Calculations on RuAl(110) / SiO2(0001) α-quartz (O-terminated) coincidence interface containing interstitial F (areal solute density 1/1.26 nm⁻², commensurate 10:6 surface cells, θ = 0°, ε(SiO2) = 1.1%, -1%) with r2SCAN (remark: not checked against measurements; an idealized interface, with no sites tried inside the SiO2; the partner has distorted; may not be fully relaxed; the host has moments that may be an artifact; the interface was relaxed in a higher electronic state; the conductor would break within itself first; the fracture surfaces are metastable; the bare oxygen-rich face may have a lower form) yield a bulk-to-free-surface segregation energy of an interstitial solute, bulk RuAl to RuAl fracture surface (negative ⇒ segregation favoured) of -6.20 eV.